DFT results

According to HSE06 on r²SCAN geometries, an O atom (bonded to 1 In and 3 Zn; 3.23 Å from the defect) at an O vacancy holding one H (charge -1; as H on metal; the missing O was bonded to 1 In and 2 Ga; nearest metals Ga at 1.5 Å, Zn at 1.6 Å, Zn at 2.3 Å, Ga at 2.5 Å and Ga at 3.0 Å) in amorphous form of InGaZnO4 (remark: such values missed their lab check; a learned potential made the glass; metals trap two of the electrons, and in HSE06 such forms are almost never as stable as charge +1) has a ¹⁷O quadrupole coupling C_Q (eQV_zz/h) of -1.83 MHz.